DFT results

r²SCAN+rVV10 predicts that the reaction PH3(g) + H* → PH2* + H2(g) (exchange with a surface group; the two bonds swap partners) at a surface Si atom on H-covered Si(001)-2×1, strained by −1.5% in its plane (2.29 nm² cell) has a R(P-Si) in the transition-state geometry, new bond of 2.37 Å, a transition-state interatomic distance of the H–H bond made in the reaction of 1.23 Å, a TS bond length of the P–H bond that is cleaved of 1.55 Å, a TS bond length of the Si–H bond that is cleaved of 1.78 Å and a lower bound on the imaginary frequency of the transition state of 1392 cm-1.